DFT results

P substituting for N (next to 6 Zr) in HfZr3N4 [P4/mmm] (1 in 16) was studied in HISS, where its density of states within about 0.4 eV of the Fermi level equals 0.278 states/eV per atom.